formula; symmetry; system; method; density of states within about 0.2 eV of the Fermi energy [states/eV per atom]
ScSnTe (scandium tin telluride); P4/nmm; -; r2SCAN; 0.453
Ba-Mg-Au-Zn compound BaMg2AuZn; I4mm; (100) face, 9.0 Å slab; r2SCAN; 0.579
elemental chromium (Cr); Im-3m; (311) face, 6.4 Å slab; r2SCAN+rVV10; 1.007
Mg-Sc-Ir compound MgSc2Ir; P4/mmm; (110) face, 13.2 Å slab; r2SCAN; 0.591